Calculated properties

At the r²SCAN level, In$_3$ZnNi$_{12}$ in P4/mmm, No. 123 shows an E$_f$ of -0.1 eV/atom.
According to r²SCAN shifted to the HSE06 gap, W$_2$TmErN$_6$ in C2/c, No. 15 has a 589 nm refractive index along an indicatrix axis inclined at 26° to a of 2.65, a refractive index for 589 nm light polarised parallel to the b-axis of 2.68 and a n(589 nm) at 47° from c of 2.74.
According to r²SCAN, BiIn$_2$Mg$_9$ in P4/mmm, No. 123 has a DOS at the Fermi level (SOC included) of 0.38 per eV per atom.
At the r²SCAN level, Sc4Pd2CuAu in R-3m shows a real part of the dielectric constant at a wavelength of 633 nm of -4.6 and an Im(ε) at 633 nm of 5.3.
According to r²SCAN+rVV10, AcLi$_2$CsSb$_2$ in P-3m1, No. 164 has a m$_e$* in the ab plane of 0.39 m₀ and an electron effective mass along c of 1.1 m₀.
At the r²SCAN level, Bi$_2$Na$_4$O$_5$ in P-1, No. 2 shows an E$_f$ of -1.5 eV/atom.
According to r²SCAN, Cr$_2$K$_2$HAsO$_{10}$ in P3$_2$21, No. 154 has a band gap pressure coefficient of 4.2 meV/GPa, a calculated slope of E$_g$ versus the natural logarithm of volume of -0.11 eV, a calculated dE_g^dir/d ln V of -0.07 eV and a K of 26.1 GPa.
At the r²SCAN+rVV10 level, C$_{18}$H$_{20}$N$_4$ in P-1, No. 2 shows a C11 of 12.4 GPa, a C12 of 7.9 GPa, a C13 of 12.2 GPa, a C22 of 13.1 GPa, a C23 of 9.6 GPa and a C33 of 25.9 GPa.
According to r²SCAN+rVV10 shifted to the HSE06 gap, TaOBr$_2$ in C2/m, No. 12 has a calculated absorption onset relative to the band gap of 0.38 eV, a direct optical absorption onset E$_{onset}$ at 10 μm⁻¹ of 3.55 eV, a coefficient of direct absorption for 589 nm light of 0.47 per μm and an ideal solar cell efficiency η (thickness L = 0.5 μm, direct absorption) of 8.3 %.
At the r²SCAN+U level, MoNbSr$_2$O$_6$ in P2$_1$/c, No. 14 shows an average Sr Bader charge of 1.63 e, an average Nb Bader charge of 2.82 e, an average Mo Bader charge of 2.00 e and an average O Bader charge of -1.35 e.
According to HSE06, KCuHgF6 in P312 has a calculated bandgap of 3.5 eV.
According to r²SCAN, In$_2$IrSc$_8$ in Immm, No. 71 has a C44 of 27.3 GPa, a C55 of 48.7 GPa and a C66 of 40.9 GPa.
According to r²SCAN+rVV10 shifted to the HSE06 gap, PbSe in P63/mmc has a calculated absorption onset relative to the band gap of 0.02 eV, a direct optical absorption onset E$_{onset}$ at 10 μm⁻¹ of 2.10 eV and an ideal solar cell efficiency η (thickness L = 0.5 μm, direct absorption) of 29.4 %.
According to r²SCAN+rVV10, PuBeCsS$_3$ in P2$_1$/m, No. 11 has a hull distance of 60 meV atom⁻¹, a cohesive energy of the solid of 4.59 eV/atom, a density of 4.83 g/cm^3 and a formation energy per atom including spin-orbit coupling of -1.644 eV/atom.
According to r²SCAN+U+rVV10, PbMnIn2Br6 in P21/c has an electric field gradient V$_{zz}$ at Pb of 4.29 ×10²¹ V/m², a lead electric field gradient (EFG) asymmetry parameter of 0.90, an electric field gradient V$_{zz}$ at Mn of -0.46 ×10²¹ V/m², a manganese electric field gradient (EFG) asymmetry parameter of 0.78, a Mn quadrupolar coupling magnitude of 3.66 MHz and a max. NQR freq. (Mn) of 1.00 MHz.
At the r²SCAN level, Zn$_5$Pd$_4$La$_2$ in Fmmm, No. 69 shows an average La Bader charge of 1.54 e, an average Pd Bader charge of -0.84 e and an average Zn Bader charge of 0.05 e.